Simulation summary

Task: estimate the r2SCAN meta-GGA result for CaPt₅ intermetallic (No. 191).
Answer: Drude plasma frequency in the a direction 4.7 eV and ω_p (E ∥ c) 5.8 eV

Q: What does r2SCAN meta-GGA give for MgSnO3 (R3c)?
A: The ordinary index of refraction n_o (E ⊥ c) is 1.937 and the refractive index for light polarized along the c axis is 1.931.

Q: What does r2SCAN meta-GGA give for the barium gallium tantalum oxide Ba₄GaTaO₈ (No. 65) (evaluated at temperature T = 600 K)?
A: The lattice contribution to the thermal conductivity along a within one grain of size 100 nm is 2.2 W/mK, the κ_L along b in a single 100 nm grain is 1.5 W/mK and the c-axis lattice thermal conductivity of a single 100 nm grain is 2.1 W/mK.

Task: estimate the r2SCAN meta-GGA result for SrCdB₂O₅ (No. 15) (evaluated at temperature T = 600 K).
Answer: κ_L,a 1.4 W/mK, lattice thermal conductivity along [010] 1.3 W/mK and LTC along the c-axis 1.3 W/mK